Task: estimate the MACE-MPA-0+D3(BJ) (machine-learned potential) result for a neutral vacant Ga site (VGa) (site 8 of 8) in monoclinic ordered GaTe₀.₃₇₅Se₀.₃₇₅S₀.₂₅ (Cm, no. 8) (supercell size: 32 atoms, reference: pure elements).
Answer: formation energy E_f 2.09 eV

Task: estimate the N12 result for orthorhombic CoPt₅ (010) (Cmmm, no. 65) (5.8-Å-thick slab).
Answer: DOS within ~0.2 eV of E_F 1.466 states/eV per atom and max. atomic spin moment m_s 1.976 μB

Task: estimate the r2SCAN result for orthorhombic Zr₃Ni₄SiGe₃ (Imm2, no. 44).
Answer: mean interatomic distance between silicon and its 6 nearest neighbouring atoms 2.580 Å

Task: estimate the r2SCAN result for Sn substituting for Ga (SnGa) (site 1 of 3) in orthorhombic La₂Pt₃InGa₄ (C222, no. 21) (on 1 of 12 sublattice sites).
Answer: energy of substitution 0.29 eV

Q: What does HSE06 give for Si substituting for Ga (SiGa) (site 1 of 3) in a sheet of ordered In₀.₂₅Ga₀.₇₅Se (Si doping level: 8.33%) (remark: doubtful)?
A: The electron work function is 3.91 eV.

Task: estimate the vdW-DF result for orthorhombic Ag₃PSe₄ (Pmn2₁, no. 31).
Answer: computed largest energy gap near the Fermi level 0.548 eV and computed gap between the highest occupied and lowest unoccupied levels 0.548 eV

Task: estimate the r2SCAN+SOC result for orthorhombic YIr₂B₂ (010) (Fddd, no. 70) (9.2-Å-thick slab).
Answer: electron work function 4.58 eV

Task: estimate the SevenNet-l3i5 (machine-learned potential) result for a neutral Ga-on-P antisite defect (GaP) (site 1 of 2) in trigonal ordered Ga₁.₅Al₁.₅N₂P (P3m1, no. 156) (supercell size: 36 atoms, reference: pure elements).
Answer: formation energy E_f 1.10 eV

Q: What does SevenNet-0 (machine-learned potential) give for Pb substituting for Ta (next to 4 Mo and 4 W) in Ta4W3Mo (Pmmm) (1 in 16)?
A: The energy of substitution is 2.67 eV.

Q: What does optB88-vdW give for a neutral vacant vanadium site (Va_V) (site 1 of 4) in cubic V₁₅Rh (Pm3̄m, no. 221) (32 atoms per supercell)?
A: The DOS within ~0.4 eV of E_F is 1.337 states/eV per atom.

Q: What does PBEsol give for PtCu4 (I4/mmm)?
A: The bulk modulus B is 185 GPa.

Q: What does PBEsol give for the (100) surface of AgHg2BSe4 (I-4) (14.4 Å film)?
A: The conduction band minimum below the vacuum level is 5.17 eV.

Q: What does HSE06 give for tetragonal ScGe (I4₁/amd, no. 141)?
A: The DOS within ~0.2 eV of E_F is 0.576 states/eV per atom.

Q: What does PBEsol give for Fe substituting for Ni (FeNi) in tetragonal Ti₂NiB₂ (P4/mbm, no. 127) (on 1 of 8 sublattice sites)?
A: The energy of substitution is -0.25 eV.

Task: estimate the PBEsol result for rhombohedral Sc₃TiFe₈ (R3m, no. 160) (remark: doubtful).
Answer: DOS within ~0.4 eV of E_F 0.873 states/eV per atom, spin polarization around the Fermi energy -0.24 % and max. atomic spin moment m_s 1.664 μB

Q: What does PBEsol give for monoclinic Sc₅ZrP₆ (C2/m, no. 12)?
A: The bulk modulus B is 111 GPa.